When the reaction BuPO3H2 → O2P(OH)Bu* + H* (by O-H scission, opening one of the surface's Si-O bonds; BuPO3H2 = butylphosphonic acid) on amorphous SiO₂ film surface with an areal OH density of 4.1/nm² (A = 1.45 nm², P = 10 Pa) is calculated with transition-state theory on optB88-vdW//r2SCAN+rVV10 (remark: r2SCAN+rVV10 missed its lab check on sticking probabilities; an unconfirmed saddle; one patch of a glass that a learned potential made; the slab has a lower form; with estimated vibrations), the common logarithm of the forward reaction rate coefficient (per second, from the adsorbed state) at 250 °C is 8.1.